a collision-limit estimate on CCSD(T)//PBE0-D3(BJ) with Lindemann falloff gives the gas-phase reaction Rh(MeCp)(chd) → Rh(cyclo[CH2CHCHCHCHCH])(MeCp) + H (chd: 1,3-cyclohexadiene) (remark: not checked against measurements) a log10 of the upper-bound first-order rate constant (s⁻¹) at 300 °C under 100 Pa of N2 of -14.7.
r²SCAN-D4/SMD//B3LYP-D4 with no outer waters predicts that the aqueous conversion of [VO(C2HO4)(OH)(H2O)2]⁺ (distorted octahedral, singlet, ligand bound by 2 carboxyl O, protonated at carboxyl O) to [VO(C2HO4)(OH)(H2O)3]⁺ (octahedral, singlet, ligand bound by 1 carboxyl O, protonated at carboxyl O) (balanced by liquid water; ligand, in any protonation state: oxalate) (remark: not checked against measurements) has a standard Gibbs energy change (ΔG°, 25 °C) of 18.0 kJ/mol.
PBEsol ΔSCF on r²SCAN+rVV10 geometries predicts that a surface O atom (bonded to Hf, and to Hf of the adsorbate; accepting an H bond from O; level with the adsorbate-free surface's top heavy atom) beside the adsorbed product of the step O-Hf(NEtMe)3* + H2O → O-Hf(NEtMe)2(OH)* + HNEtMe (earlier: Hf(NEtMe)4 binds at O-H and loses NEtMe as HNEtMe) on hydroxylated monoclinic HfO2(-111), with 2.3 terminal OH and 2.3 bridging OH per nm² (coverage 0.76 per nm²) (remark: its lab check passed, but had no case like this; the product may have lower forms) has an O 1s core-electron binding energy (CEBE) from the adsorbate-free substrate's vacuum level on a scale anchored to one measured line of 535.24 eV and an O 1s binding energy shift relative to the substrate peak of -0.11 eV.
HSE gives a Ge_Zn center in wurtzite ZnO [P6_3mc] (remark: a further charge may be stable) a max. stable charge state q of 2 e and a lowest stable charge state of 0.00 e.
r²SCAN gives a Zn atom (neighbours O at 1.87, 1.87 and 2.04 Å; nearest metal Ga at 3.18 Å; 2.24 Å from the defect) at an O vacancy (charge +2; the missing O was bonded to 1 Ga and 3 Zn; nearest metals Zn at 2.2 Å, Zn at 2.4 Å, Ga at 2.7 Å, Zn at 2.9 Å and In at 3.5 Å) in a-In–Ga–Zn–O with cation ratio In:Ga:Zn = 1:2:1 (remark: such values missed their lab check; a learned potential made the glass) a zinc-67 quadrupolar coupling C_Q of 46.1 MHz and an EFG asymmetry parameter η of 0.78.
PBE0-D3(BJ)/SMD//B3LYP-D4 gives the wet chemical oxidation of the Si-Ge bond in SiGe (cluster model Si(GeH3)2F-GeH3) by HO2⁻ in water (explicit solvation by 3 extra waters, 1 molar etchant, oxidation in more than one elementary step) (remark: this method missed its lab check; rough, as its top isn't a saddle; ωB97M-V's barriers for Ge and SiGe are far above those from measured etch rates) a ΔG‡ at 25 °C (maximum rise in G from the reactants or any prior on- or off-path minimum) of 41.3 kJ/mol and a base-10 logarithm of the per-bond Eyring rate in s⁻¹ at 25 °C and an etchant concentration of 1 mol L⁻¹ of 5.6.
B3LYP-D4/C-PCM gives the first transition state in the aqueous cleavage of the Si-O bond of Si(OSiH3)(OH)2-OSiH3 (a cluster model of SiO2) by water (helped by F⁻) (3 further explicit waters, etchant at 1 mol/L, associative path; at this point: Si-O forms) a Si–O distance to the leaving group of 1.645 Å, an absolute value of the imaginary frequency of 108 1/cm, a Si···O distance for the bond being formed of 2.255 Å and an angle between the forming bond and the leaving-group bond of 79 degrees.
ωB97M-V//ωB97X-D3(BJ) predicts that the gas-phase dissociation Ru(EtCp)Et(CO)⁺ → Ru(EtCp)(CO) + C2H5⁺ (remark: not checked against measurements) has a dissociation energy at 0 K of 4.04 eV.
ωB97X-D3(BJ) predicts that the gas-phase ligand exchange SiH3N(CH3)2 + SiH2I2 → SiH3I + SiH2IN(CH3)2 has an activation entropy at 298 K and 1 bar relative to the separated reactants on the singlet surface of -196.8 J/(mol K) and a ZPVE term in the enthalpy barrier for the singlet channel with respect to infinitely separated reactants of 10.8 kJ/mol.
HSE06 (partly with r²SCAN force constants) + T-matrix predicts that a W_Al center in zinc-blende AlP (q = +1, 2 unpaired spins) (remark: not checked against measurements; the defect's scattering is probably a little low; a weak resonance can come from the cell's size; leaves out scattering by the defect's spin or reorientation) has a frequency of resonant phonon scattering of 2.2 THz.
HSE06 ΔSCF on r²SCAN geometries gives the metal atom (of those within 4 Å) whose 1s level changes most at interstitial H (charge +1) in amorphous In-Ga-Zn oxide (In:Ga:Zn = 3:2:1) (remark: not checked against measurements; a learned potential made the glass; some sites include a lasting rearrangement of the glass) a 1σ scatter in ΔEB(In 3d) over 4 sites where the atom is In of 0.31 eV.
r²SCAN predicts that S_Sc at the Al3Sc(111)/α-quartz SiO2(0001) coincidence interface with O-terminated SiO2 (solute at an Sc site, 0.7 Å from the interface plane, 0.87 nm² of interface per solute atom, matching 3:4 surface unit cells, rotated 30°, SiO2 at 1.7% and 1.7% strain) (remark: not checked against measurements; an idealized interface, with no sites tried inside the SiO2; the partner has distorted; a lower structure may exist; the solute relaxes over 1 Å off that site) has a solute segregation energy, referenced to a substitutional site in bulk Al3Sc (negative values favour segregation) of -1.65 eV.